Simulation summary

Au2SiS2Se in Imm2; PET-OMAD-S (machine-learned potential); bulk modulus 72 GPa